With PET-OMAD-S+D3(BJ) (machine-learned potential), we obtain for an In2PSb(11-20) slab in P3m1, no. 156 (8.9 Å film) a surface energy per unit area of 0.6 J m-2.

With DFT-PBEsol, we obtain for a delta′-Ti2N(001) slab in I41/amd, no. 141 (8.8 Å film) a surface energy per unit area of 2.1 J m-2.

Calculations on the (11-20) surface of ZnAl in R-3m (7.2 Å film) with DFT-PBE yield a surface energy per unit area of 0.8 J m-2.

As measured, Si3N4 (phase not stated) has a mean surface energy of 1.8 J/m² (clean powder surface). Calculations on the (0001) surface of beta-Si3N4 in P63/m (7.3 Å film) with DFT-PBEsol (remark: doubtful: it includes the strain energy of another functional's geometry) yield a surface energy per unit area of 2.9 J m-2.

With AM05, we obtain for a SrZn2Sb2(11-20) slab in P-3m1, no. 164 (9.0 Å film) (remark: doubtful: it includes the strain energy of another functional's geometry) a surface energy per unit area of 0.5 J m-2.

With DFT-PBE, we obtain for a PtPd2(001) slab in I4/mmm, no. 139 (17.8 Å film) a surface energy per unit area of 1.6 J m-2.

Calculations on a CoPtNi(11-20) slab in P3m1, no. 156 (6.6 Å film) with DFT (r2SCAN) (remark: doubtful: it includes the strain energy of another functional's geometry) yield a surface energy per unit area of 2.1 J m-2.

With DFT (r2SCAN), we obtain for a Ti2CN(010) slab in Cmmm, no. 65 (10.6 Å film) a surface energy per unit area of 1.6 J m-2.

Calculations on the (101) surface of SrFe2As2 in I4/mmm (11.3 Å film) with WC (remark: doubtful: it includes the strain energy of another functional's geometry) yield a surface energy per unit area of 1.5 J m-2.

Experiment gives ZrO2 (tetragonal, P42/nmc) a mean surface energy of 0.9 J/m² (powder, nanostructure, surface enthalpy, nanocrystalline, area from XRD crystallite size, oxide melt solution calorimetry). Calculations on a ZrO2(100) slab in P42/nmc, no. 137 (5.4 Å film) with vdW-DF-cx (remark: doubtful: it includes the strain energy of another functional's geometry) yield a surface energy per unit area of 1.9 J m-2.

With PW91, we obtain for the (001) facet of karrooite (MgTi2O5) in Cmcm, no. 63 (15.0 Å film) (remark: doubtful: it includes the strain energy of another functional's geometry) a surface energy per unit area of 1.1 J m-2.

Calculations on an IrPtO4(100) slab in Cmmm, no. 65 (6.4 Å film) with MACE-MPA-0 (machine-learned potential) yield a surface energy per unit area of 0.9 J m-2.

Calculations on the (101) surface of Ba3In2O6 in I4/mmm (8.2 Å film) with SevenNet-l3i5 (machine-learned potential) yield a surface energy per unit area of 0.6 J m-2.

Experimentally, Zn (P63/mmc) has a mean surface energy of 0.83 J/m² (at melting point). Calculations on the (10-11) surface of hcp Zn in P63/mmc (8.3 Å film) with MS2 (remark: doubtful: it includes the strain energy of another functional's geometry) yield a surface energy per unit area of 0.9 J m-2.

Calculations on the (001) surface of rock-salt AgCl in Fm-3m (10.9 Å film) with DFT-PBEsol yield a surface energy per unit area of 0.2 J m-2.

With DFT-PBE, we obtain for a LiCuS(11-20) slab in P63/mmc, no. 194 (3.9 Å film) a surface energy per unit area of 0.4 J m-2.

Calculations on the (10-11) surface of AlCu in R-3m (9.6 Å film) with DFT-PBE yield a surface energy per unit area of 0.9 J m-2.

With DFT-PBE, we obtain for a tetragonal WSi2(001) slab (3.9 Å film) a surface energy per unit area of 2.4 J m-2.

Calculations on the (10-10) surface of Sn3SeTe2 in P-3m1 (15.1 Å film) with PET-OMAD-S (machine-learned potential) yield a surface energy per unit area of 0.4 J m-2.

With DFT-PBEsol, we obtain for the (11-20) surface of In4GaAs4Sb in R3m (8.6 Å film) a surface energy per unit area of 0.5 J m-2.

With DFT-PBE, we obtain for a WGeSi(010) slab in Cmmm, no. 65 (12.1 Å film) a surface energy per unit area of 1.7 J m-2.

Calculations on a Cs4PBr(11-20) slab in R-3m, no. 166 (9.4 Å film) with DFT (r2SCAN) (remark: doubtful: it includes the strain energy of another functional's geometry) yield a surface energy per unit area of 0.2 J m-2.

Calculations on a HfSiC2(11-20) slab in P3m1, no. 156 (6.6 Å film) with PET-MAD-S 1.6+D3(BJ) (machine-learned potential) yield a surface energy per unit area of 2.0 J m-2.

Calculations on an Au2Cu5(100) slab in C2/m, no. 12 (8.7 Å film) with DFT-PBEsol yield a surface energy per unit area of 1.5 J m-2.

With DFT-PBEsol, we obtain for a NbMoAs4(100) slab in C2/m, no. 12 (16.8 Å film) (remark: doubtful: it includes the strain energy of another functional's geometry) a surface energy per unit area of 0.5 J m-2.

With DFT (LDA), we obtain for the (110) surface of TiSnS4 in Imma (10.0 Å film) (remark: doubtful: it includes the strain energy of another functional's geometry) a surface energy per unit area of 0.4 J m-2.

Calculations on a KNiFeAs2(100) slab in I-4m2, no. 119 (3.8 Å film) with MACE-MPA-0 (machine-learned potential) yield a surface energy per unit area of 0.8 J m-2.

With DFT-PBE, we obtain for the (010) surface of RhWO2S2 in Cmmm (4.0 Å film) (remark: doubtful: it includes the strain energy of another functional's geometry) a surface energy per unit area of 1.2 J m-2.

With DFT (r2SCAN), we obtain for a RuCuAl(110) slab in F-43m, no. 216 (7.9 Å film) a surface energy per unit area of 1.6 J m-2.

Calculations on the (10-10) surface of wurtzite CdTe in P63mc (3.9 Å film) with DFT-PBE (remark: doubtful: it includes the strain energy of another functional's geometry) yield a surface energy per unit area of 0.1 J m-2.

With DFT-PBE, we obtain for the (010) surface of Cs2AgCuO2 in C2/m (8.9 Å film) a surface energy per unit area of 0.2 J m-2.

With PET-OMat-S (machine-learned potential), we obtain for the (11-20) surface of CoAg in R-3m (6.8 Å film) a surface energy per unit area of 1.1 J m-2.